First-principles data

NiPtAl2 in P4/mmm was studied in DFT-r2SCAN, where its ρ_calc equals 9.692 g/cc, its mean nearest-neighbor separation equals 2.585 angstrom, its a-axis lattice constant equals 4.057 angstrom, its c equals 3.203 angstrom and its ⟨d_NN⟩ (Ni site, 12-fold coordination) equals 2.679 angstrom.

Within DFT-PBEsol, Sr2TiRuO6 in I4/mmm is found to have a D(E) averaged from about 0.4 eV below to about 0.4 eV above E_F of 0.302 states/eV per atom, a near-E_F spin polarization of -37.69 % and a maximum atom-resolved spin moment of 1.135 Bohr magnetons.